DFT results

According to DFT (PBEsol), Cs3RbBr3I [#38] has an isotropic shear modulus μ (Hill approximation) of 5.54 GPa, a VRH Young's modulus of 14.41 GPa, a largest normal-mode wavenumber at the simulation cell's Brillouin-zone center of 85.71 cm^-1, a mixing energy relative to Rb4Br3I and Cs4Br3I in the Cmmm structure of 1.640 meV atom⁻¹, a VRH Poisson's ratio of 0.301 and a polycrystalline longitudinal elastic wave velocity vl of 2.277 km/s.
At the PET-OMAD-S (machine-learned potential) level, ZrSi2C3 [Imm2] (-3% uniaxial strain along [010]) (remark: without LO-TO splitting) shows an ω_max(Γ) of 766 cm^-1.